At the transition-state theory on r2SCAN+rVV10 level, the reaction [C7H5O]* + Ru(tmm)(CO)3 → [C7H5O]Ru(tmm)(CO)2* + CO (Ru(tmm)(CO)3 = tricarbonyl(trimethylenemethane)ruthenium) at a full inhibitor layer of benzaldehyde (bound by benzaldehyde → C7H5O* + ½ H2; 2.5 per nm²), less one molecule per cell, on bare Ru(0001) slab (at a gas pressure of 10 Pa, in a 1.57 nm² simulation cell) (remark: not checked against measurements; with estimated vibrations) shows a base-10 logarithm of the Arrhenius A factor for reaction from the adsorbed precursor state in s⁻¹ at 250 °C of 12.5 and a log10[k(250 °C)/s⁻¹] for the adsorbed precursor state reacting of -3.5. According to transition-state theory on r2SCAN+rVV10, the reaction Zr(NMe2)4 → Zr(NMe2)3* + NMe2* (Zr(NMe2)4 = tetrakis(dimethylamido)zirconium) at a full inhibitor layer of acetic acid (bound by AcOH → C2H3O2* + ½ H2; 7.4 per nm²) on bare W(110) slab (at a gas pressure of 10 Pa, in a 1.48 nm² simulation cell) (remark: not checked against measurements; from a constrained structure, not a true saddle; the inhibitors move aside, over an unknown barrier; with estimated vibrations) has a base-10 logarithm of the Arrhenius A factor for reaction from the adsorbed precursor state in s⁻¹ at 250 °C of 8.4 and a log10[k(250 °C)/s⁻¹] for the adsorbed precursor state reacting of -49.3. According to transition-state theory on r2SCAN+rVV10, the reaction O-[C4H12NSi]* + MoO2Cl2 → O-MoOCl2(O[C4H12NSi])* at a full inhibitor layer of bis(dimethylamino)dimethylsilane (bound by SiMe2(NMe2)2 + H* → SiC4H12N* + C2H7N; 2.0 per nm²), less one molecule per cell, on beta-Si$_3$N$_4$ (0001) with 6.0 OH and 6.0 NH groups per nm² (at a gas pressure of 10 Pa, in a 1.50 nm² simulation cell) (remark: not checked against measurements; the slab has a lower form; with estimated vibrations) has a base-10 logarithm of the Arrhenius A factor for reaction from the adsorbed precursor state in s⁻¹ at 400 °C of 13.2 and a log10[k(400 °C)/s⁻¹] for the adsorbed precursor state reacting of -4.5.